First-principles data

Crystal; Space group; Method; Remark; ΔE_f [eV/atom]
NbWCoCu; Pmm2; WC; doubtful: it includes the strain energy of another functional's geometry; 0.1
Pd2AuSn; P4/mmm; PBEsol; -; -0.4
Mn2Pd3Au3; Pmmm; r²SCAN; -; -0.4
HfTiCu; Cmmm; r²SCAN; -; -0.1
Ag7Al; P-1; PBEsol; -; -0.1
CoAg3; Pm-3m; HSE06; -; 0.1
Mn2FeCo; Imm2; r²SCAN; doubtful; 0.0
TaNb6Co6; R-3m; r²SCAN; -; -0.1